Q: What does r2SCAN+rVV10 give for a surface O atom (bonded to H and 3 Zn; level with the adsorbate-free surface's top heavy atom) beside reacted HF (split into F (on Zn) and H (on O)) on bare wurtzite ZnO(10-10) (coverage 0.75 per nm²) (remark: other products may be lower)?
A: The length of the O–H bond is 0.97 Å, the shortest O–Zn bond is 2.01 Å and the longest O–Zn bond is 2.08 Å.